We ran DFT-r2SCAN on Al on Ga's site next to a vacancy of Ga in wurtzite GaN (space group P63mc) (charge -1, C1 symmetry, local vibrational mode: the 2nd highest of 5, in a phonon gap) (remark: its lab check passed, but had no case like this) and found that its ν_harm(¹⁵N) − ν_harm(¹⁴N) for substitution of one N at a distance of 1.81 Å from the defect Al is -5.9 cm-1.

We ran DFT-PBEsol on the band of the Si-O stretch of OH bonded to Mo and Si (one mode per cell) at the reacting site before the step O-H* + O-MoCl4* → (O)2MoCl3* + HCl (earlier: MoCl5 binds at O-H and loses Cl as HCl) on a-SiO₂ with 4.1 surface OH sites per nm² (1.5 nm² supercell) (remark: such values missed their lab check in r2SCAN+rVV10; one small patch, and a learned potential made the glass; less sure, as it couples to atoms that were held) and found that its harm. freq. is 811 cm-1.

We ran r2SCAN with a full core hole on an O atom (neighbours Ga at 1.87 Å (which has 4 O), Ga at 1.88 Å (4 O), In at 2.07 Å (4 O)) in amorphous oxide with a metal composition of In:Ga:Zn = 10:1:1 (undefected host, quenched structure no. 6, broadening width 1 eV, energies corrected to reproduce the experimental peak in ZnO) (remark: not checked against measurements; a learned potential made the glass) and found that its O K-edge absorption cross section at the 1st of 3 peaks is 1.05 Mb, its O K-edge absorption cross section at the 2nd of 3 peaks is 0.90 Mb and its peak absorption cross section σ_peak at the oxygen K edge (3rd peak out of 3) is 0.38 Mb.

We ran DFT-r2SCAN on a near-interface Ge dangling bond with three Ge back-bonds at Al₂O₃/Ge(001) (0.6 Å into the Ge from interface 2, the lower (001) face of Ge against Al2O3, total charge -1, reaction: Ge-H + H in a bond of the channel → bare Ge + H2) (remark: one path at one site in one model; the bonds that change differ from those named; not checked against measurements) and found that its energy of the initial state relative to the neutral dangling bond alone, H2 in the gas and an electron at the conduction edge of Ge is 0.66 eV and its energy of the transition state relative to the neutral dangling bond alone, H2 in the gas and an electron at the conduction edge of Ge is 1.20 eV.